Calculated properties

Calculations on the tin–vacancy complex (Sn_Ga–V_N) in gallium nitride (charge +1, spin 1/2, about C1 symmetry, nucleus: Ga with 3 N at 1.90 to 1.93 Å, 3.24 Å from the atom with the most spin) with PBEsol on HSE06 geometries yield a ⁶⁹Ga nuclear quadrupole coupling eQV_zz/h of 57.4 MHz and a ∫(ρ↑ − ρ↓) dV over the atom's Voronoi cell of 0.122 electrons.

With HSE06, we obtain for a molybdenum dopant on a gallium site (Mo_Ga) in β-gallium oxide (C2/m) (charge 0, spin 3/2, on the Ga site with 6 O at a mean 2.00 Å, about Cs symmetry, nucleus: Ga with 4 O at 1.82 to 1.86 Å, 3.4 Å from the atom with the most spin, mean of 2 alike) a ⁶⁹Ga nuclear quadrupole coupling eQV_zz/h of 18.5 MHz, a nuclear quadrupole coupling asymmetry η of 0.58, a ∫(ρ↑ − ρ↓) dV over the atom's Voronoi cell of 0.004 electrons, an atomic s spin population ρs (PAW sphere) of 0.003 electrons, an integrated p spin density inside the atomic PAW sphere of 0.002 electrons and a d-orbital spin population in the atom's PAW sphere of 0.001 electrons.